DFT results

* loss of one H atom from adsorbed (CH₃)₃CNH₂ to the Ru(0001) surface, leaving CH₃C(CH₂)(CH₃)NH₂* and H*, at a CH₂CHCH₂ precoverage of 2.9 per nm², 1.02 nm² cell: rev-vdW-DF2 (remark: this method missed its lab check on clean surfaces' barriers) activation barrier relative to the adsorbed reactant 0.69 eV, ΔE_a,app (covered − clean), with gas-phase reference states 0.57 eV
* the reaction (CH3)3CNH2* → CH3C(CH2)(CH3)NH2* + H* on Mo(110) precovered with 1.8 CH2CHCHCH2 per nm², 1.12 nm² cell: rev-vdW-DF2 (remark: this method missed its lab check on clean surfaces' barriers; the layer has a lower arrangement that the search missed) activation barrier relative to the adsorbed reactant 0.61 eV, ΔE_a,app (covered − clean), with gas-phase reference states 0.16 eV
* Ir(CH₂CHCH₂)₃* dissociation to Ir(CH₂CHCH₂)₂(CH₂CCH₂)* + H* on O/Ir(111) with 5.0 O atoms/nm², 1.61 nm² cell: r2SCAN+rVV10//rev-vdW-DF2 (remark: the same calculation in rev-vdW-DF2 missed its lab check on clean surfaces' barriers) activation barrier relative to the adsorbed reactant 0.43 eV, ΔE_a,app (covered − clean), with gas-phase reference states 0.03 eV
* the reaction RhH(CO)4* → Rh(CO)4* + H* on Rh(111) precovered with 7.9 CO per nm², 1.01 nm² cell: r2SCAN+rVV10//rev-vdW-DF2 (remark: the same calculation in rev-vdW-DF2 missed its lab check on clean surfaces' barriers; a bond is so stretched that an adsorbate may be little more than its pieces; a ligand is bound by another atom than usual; a pose with a barely broken bond is lower; an adsorbed state may be short-lived; only an estimate, as no saddle converged; the slab's lower magnetic state isn't used) activation barrier relative to the adsorbed reactant 0.13 eV